DFT results

regular Ge-Ge bond with added H near the GeO2/Ge(001) interface (model 2), 0.0 Å into the Ge from interface 1 by r2SCAN meta-GGA (remark: one site in one model; one charge is only metastable; the passivant doesn't stay bonded at the defect; the same calculation in HSE06 missed its lab check) → (+1/0) charge transition level above the Ge VBM 1.41 eV, (+1/-1) charge transition level above the Ge VBM 0.68 eV
interstitial H near the Ge(001)/SiO2 interface, 7.2 Å into the Ge from interface 2, bonded to 2 Ge at charge +1, bonded to 1 Ge at charge -1 by TASK (remark: one site in one model; the same calculation in HSE06 missed its lab check) → (+1/-1) charge transition level above the Ge VBM 0.35 eV